HSE06 gives interstitial Ar in cubic SrTiO3 (Pm-3m) (remark: the guest may have taken a host atom's site) an Ar–Ti nearest-neighbour bond length for charge 0 of 2.43 Å.